DFT results

Within OFR2, Sc3CoPt2 (P4/mmm) (-0.75% biaxial strain in the (001) plane) is found to have a DOS near EF (about ±0.2 eV) of 0.534 states/eV per atom. Within r2SCAN, Ni5CuGa4 (P4/mmm, No. 123) (-1.6% biaxial strain in the (001) plane) is found to have a DOS near EF (about ±0.2 eV) of 0.453 states/eV per atom and a direction-averaged in-plane stress σip (positive for tension) of -1.422 GPa. TaCu3 (P63/mmc, No. 194) was studied in HSE06, where its DOS near EF (about ±0.2 eV) equals 0.616 states/eV per atom. Sc3Ag2In (P4/mmm) was studied in PBEsol, where its DOS near EF (about ±0.2 eV) equals 0.887 states/eV per atom, its Hill-averaged shear modulus GH equals 35.39 GPa, its polycrystalline Young's modulus (Hill) equals 93.32 GPa, its second-order elastic constant C11 equals 113.8 GPa, its second-order elastic constant C12 equals 66.57 GPa and its second-order elastic constant C13 equals 76.54 GPa.